Calculated properties

crystal	space group	system	method	result
AgAlIrMg	F-43m, No. 216	on the lattice of MgIrRhAl	PBEsol	electronic density of states near the Fermi level (within about 0.2 eV) 0.322 states/eV per atom; ⟨vF⟩ 8.972 10⁵ m/s; direction-averaged Drude plasma frequency 7.416 eV; product of resistivity and electron mean free path, averaged over directions 8.982 10⁻¹⁶ Ω m²
Ti4InC2Se	P-6m2	-	LDA	electronic density of states near the Fermi level (within about 0.2 eV) 0.267 states/eV per atom
Al5Ti3	Pmmm, No. 47	-	LDA+SOC	electronic density of states near the Fermi level (within about 0.2 eV) 0.610 states/eV per atom
CTi3	Cmmm, No. 65	-	r2SCAN+D3(BJ)-ATM	electronic density of states near the Fermi level (within about 0.2 eV) 0.677 states/eV per atom; ⟨vF⟩ 2.898 10⁵ m/s; direction-averaged Drude plasma frequency 3.623 eV; product of resistivity and electron mean free path, averaged over directions 12.97 10⁻¹⁶ Ω m²